TiNbSi4 [Amm2], (010) surface, 3.5 Å film
functional: PET-MAD-S 1.6 (machine-learned potential)
surface energy per unit area: 2.10 J m-2

(11-20)-oriented NiAs-type CrTe surface, 8.3 Å thick film
functional: PET-OMat-S (machine-learned potential)
surface energy per unit area: 0.41 J m-2

(11-20)-oriented ZnSiAsSb surface [R3m], 6.1 Å thick film
functional: DFT (PBE)
surface energy per unit area: 0.54 J m-2

(11-20)-oriented Hf2Zr2C3N surface [R-3m], 6.5 Å thick film
functional: DFT (PBEsol)
surface energy per unit area: 3.46 J m-2

D022 TaAl3 [I4/mmm], (100) surface, 15.3 Å film
functional: EAM (force field)
surface energy per unit area: 1.04 J m-2

(0001)-oriented dhcp Cu surface, 4.2 Å thick film
functional: PBE+D4
remark: doubtful: it includes the strain energy of another functional's geometry
surface energy per unit area: 1.92 J m-2
experiment: Cu (Fm-3m): mean surface energy = 1.73 J/m² (at high temperature, zero creep)

(11-20)-oriented ScAlO3 surface [R3c], 7.6 Å thick film
functional: rigid-ion Morse (force field)
surface energy per unit area: 2.14 J m-2

(110)-oriented B3 MgSe surface, 4.2 Å thick film
functional: rSCAN
surface energy per unit area: 0.45 J m-2

(110)-oriented ordered NaBr0.5Cl0.5 surface [P4/mmm], 8.7 Å thick film
functional: PBE+D3
remark: doubtful: it includes the strain energy of another functional's geometry
surface energy per unit area: 0.29 J m-2

(10-10)-oriented Cr2C surface [P-3m1], 12.1 Å thick film
functional: DFT (PBE)
remark: doubtful: it includes the strain energy of another functional's geometry
surface energy per unit area: 2.91 J m-2

Ti2C [R-3m], (11-20) surface, 7.7 Å film
functional: DFT (PBE)
surface energy per unit area: 2.89 J m-2

(100)-oriented LaRhSi3 surface [I4mm], 6.4 Å thick film
functional: DFT (PBEsol)
surface energy per unit area: 1.35 J m-2